DFT results

Task: estimate the r2SCAN result for trigonal Mo$_{2}$C (dimolybdenum carbide) (P$\bar{3}$1m, no. 162).
Answer: crystal density 9.07 g/cm³, energy above the convex hull of competing phases 19 meV per atom, cohesive energy 6.41 eV/atom and DOS at E$_{F}$ 0.64 per eV per atom
In experiments on Mo2C (hexagonal, P63/mmc), the density is 9.12 g/cm³ (theoretical density). In experiments on Mo2C (β, hexagonal, P63/mmc), the cohesive energy is 7.18 eV per atom (atomization energy from thermochemical data at 298 K).

Q: What does r2SCAN give for cubic ordered NbW$_{0.5}$Mo$_{0.5}$ (Fm$\bar{3}$m, no. 225)?
A: The shear modulus of elasticity is 78 GPa and the Young's modulus is 210 GPa.

Q: What does HSE06 give for tetragonal ordered BeTe$_{0.5}$S$_{0.5}$ (I$\bar{4}$2d, no. 122)?
A: The computed E$_{g}$^dir is 2.97 eV.

Q: What does phonons alone in r2SCAN, at 300 K give for rock-salt ZrN (Fm-3m)?
A: The r2SCAN electron mean free path at 300 K is 4.8 nm.

Task: estimate the r2SCAN result for SrHo2PdO5 (P4/mbm).
Answer: average volume per atom 13.2 A^3/atom

Task: estimate the r2SCAN+rVV10 result for RuMo2Se4 (P-1).
Answer: shear modulus of elasticity 33 GPa and Young's modulus 82 GPa

Task: estimate the r2SCANh result for HfSnO4 (Cmmm).
Answer: computed E$_{g}$^dir 4.01 eV, crystal density 8.15 g/cm³ and energy above the convex hull of competing phases 27 meV per atom

Task: estimate the r2SCAN+rVV10 result for Sr2Au3As (Fmmm).
Answer: crystal density 9.45 g/cm³, energy above the convex hull of competing phases 41 meV per atom, cohesive energy 3.93 eV/atom and DOS at E$_{F}$ 0.32 per eV per atom